DFT results

InAg2Ca8 in Cm | r2SCAN meta-GGA | K_0 26 GPa